Computed values

Formula & Space group & Case & measured & Functional & Remark & Result \\
\hline
AlN2Y & P4/mmm & - & - & PBE & - & frequency of the lowest Γ-point optical mode (negative values denote imaginary frequencies) -311.9 cm-1 \\
Li2NbO6Sb & P4/mmm & - & - & MACE-MPA-0 (machine-learned potential) & - & frequency of the lowest Γ-point optical mode (negative values denote imaginary frequencies) -220.9 cm-1 \\
BiCsMg & P4/nmm & - & - & LDA & - & frequency of the lowest Γ-point optical mode (negative values denote imaginary frequencies) 46.00 cm-1 \\
Cl2Ni & - & 2D form, +2.4% biaxial strain in its plane & - & PBEsol & - & frequency of the lowest Γ-point optical mode (negative values denote imaginary frequencies) 169.9 cm-1 \\
γ-InSe & - & - & - & PBE+D3(BJ) & - & frequency of the lowest Γ-point optical mode (negative values denote imaginary frequencies) 39.30 cm-1 \\
ordered Hg0.25Zn0.75S & P-4m2 & +2.4% biaxial strain in the (001) plane & - & PBE+D3(BJ) & - & frequency of the lowest Γ-point optical mode (negative values denote imaginary frequencies) 34.88 cm-1 \\
C1b MnPtSn & - & - & - & r2SCAN & - & frequency of the lowest Γ-point optical mode (negative values denote imaginary frequencies) 158.1 cm-1 \\
HgSe2 & Pa-3 & on the lattice of HgS2 & - & PBE & - & frequency of the lowest Γ-point optical mode (negative values denote imaginary frequencies) -30.30 cm-1 \\
alpha-BeCl2 & - & +2% biaxial strain in the (100) plane, other dimensions held & - & rVV10 & - & frequency of the lowest Γ-point optical mode (negative values denote imaginary frequencies) 73.25 cm-1 \\
MoS8TaW2 & Pmm2 & - & - & GFN1-xTB (tight binding) & - & frequency of the lowest Γ-point optical mode (negative values denote imaginary frequencies) 19.67 cm-1 \\
MgMnTe2 & P3m1 & - & - & LDA & not the ground state & frequency of the lowest Γ-point optical mode (negative values denote imaginary frequencies) 33.25 cm-1 \\
B6Y & Pm-3m & - & - & PET-OMat-S (machine-learned potential) & - & frequency of the lowest Γ-point optical mode (negative values denote imaginary frequencies) 121.1 cm-1 \\
O2SnZn & P4mm & - & - & LDA & - & frequency of the lowest Γ-point optical mode (negative values denote imaginary frequencies) 150.6 cm-1 \\
ordered LiCl0.75Br0.25 & Cmmm & -3% uniaxial strain along [100] & - & PET-OMAD-S (machine-learned potential) & - & frequency of the lowest Γ-point optical mode (negative values denote imaginary frequencies) 94.78 cm-1 \\
ordered Hf0.5Zr0.5C & P4/mmm & -4.5% uniaxial strain along [100] & - & LDA & - & frequency of the lowest Γ-point optical mode (negative values denote imaginary frequencies) 186.3 cm-1 \\
perovskite F3KZn & - & - & electronic permittivity 2.34 (cubic perovskite), refractive index 1.53 (at 589 nm) & PBEsol & - & frequency of the lowest Γ-point optical mode (negative values denote imaginary frequencies) 120.2 cm-1; one-third of the trace of the high-frequency dielectric tensor 2.404; directionally averaged long-wavelength refractive index 1.550; birefringence (ne − no) 0.000 \\
Ca3Ga & Fm-3m & - & - & PBEsol & - & frequency of the lowest Γ-point optical mode (negative values denote imaginary frequencies) 78.17 cm-1 \\
Pt3W & I4/mmm & -1.5% biaxial strain in the (001) plane & - & EAM (force field) & - & frequency of the lowest Γ-point optical mode (negative values denote imaginary frequencies) 85.69 cm-1 \\
F6Hg2Sn & P-31m & - & - & r2SCAN & - & frequency of the lowest Γ-point optical mode (negative values denote imaginary frequencies) -112.0 cm-1 \\
CGe4Si5 & Imm2 & - & - & LDA & - & frequency of the lowest Γ-point optical mode (negative values denote imaginary frequencies) 74.70 cm-1 \\
CuAu-ordered AgInSe2 & P-4m2 & -1.5% biaxial strain in the (110) plane & - & MACE-MPA-0+D3(BJ) (machine-learned potential) & - & frequency of the lowest Γ-point optical mode (negative values denote imaginary frequencies) 20.04 cm-1 \\
F4NaSb & R-3m & - & - & LDA & - & frequency of the lowest Γ-point optical mode (negative values denote imaginary frequencies) -85.69 cm-1 \\
BaCOSn & P3m1 & - & - & PBEsol & - & frequency of the lowest Γ-point optical mode (negative values denote imaginary frequencies) 65.93 cm-1 \\
AlAs2Ga2Sb & P3m1 & +1.5% uniaxial strain along [11-20], other dimensions held & - & PET-OMat-S (machine-learned potential) & - & frequency of the lowest Γ-point optical mode (negative values denote imaginary frequencies) 46.72 cm-1 \\
Li2AgSn & Fm-3m & - & - & PBEsol & - & frequency of the lowest Γ-point optical mode (negative values denote imaginary frequencies) 82.45 cm-1 \\
AsGaInP & Pmm2 & - & - & PBEsol & - & frequency of the lowest Γ-point optical mode (negative values denote imaginary frequencies) 67.72 cm-1 \\
CuPt-ordered In0.5Ga0.5Sb & - & +2.4% biaxial strain in the (0001) plane & - & PET-OMat-S (machine-learned potential) & - & frequency of the lowest Γ-point optical mode (negative values denote imaginary frequencies) 31.87 cm-1 \\
ordered AlAs0.4Sb0.6 & I-4m2 & +1.5% biaxial strain in the (001) plane, other dimensions held & - & SevenNet-l3i5 (machine-learned potential) & - & frequency of the lowest Γ-point optical mode (negative values denote imaginary frequencies) 48.70 cm-1 \\
AlGa2GdO6 & R3 & - & - & MACE-MPA-0 (machine-learned potential) & - & frequency of the lowest Γ-point optical mode (negative values denote imaginary frequencies) 125.6 cm-1 \\
ordered GaSe0.5S0.5 & - & 2D form & - & MACE-MPA-0 (machine-learned potential) & - & frequency of the lowest Γ-point optical mode (negative values denote imaginary frequencies) 90.67 cm-1 \\
CdSSeZn & Pmm2 & - & - & Stillinger-Weber (force field) & - & frequency of the lowest Γ-point optical mode (negative values denote imaginary frequencies) 126.2 cm-1 \\
CuPt-ordered GaP0.5As0.5 & R3m & - & - & MACE-MPA-0+D3(BJ) (machine-learned potential) & - & frequency of the lowest Γ-point optical mode (negative values denote imaginary frequencies) 72.37 cm-1 \\